formula & space group & functional & r2SCAN VBM valley splitting [meV] \\
\hline
Cd$_{2}$HgSe$_{3}$ & Cc & r2SCAN with spin-orbit coupling & 0.000 \\
Ag2CdSiTe2Se2 & C2 & r2SCAN with spin-orbit coupling & 0.000 \\
Be$_{2}$GeP$_{4}$Sn & I-4 & r2SCAN with spin-orbit coupling & 0.000 \\
Cu$_{2}$MgSnTe$_{4}$ & I-42m & r2SCAN with spin-orbit coupling & 0.000 \\
Cd$_{3}$MgTe$_{4}$ & P-43m & r2SCAN with spin-orbit coupling & 0.000 \\
Cd$_{4}$SeTe$_{3}$ & P-43m & r2SCAN with spin-orbit coupling & 0.000 \\
chalcopyrite As$_{2}$BeSn & - & r2SCAN with spin-orbit coupling & 0.000 \\
Mg$_{2}$PSb$_{3}$Sn$_{2}$ & C2 & r2SCAN with spin-orbit coupling & 0.000 \\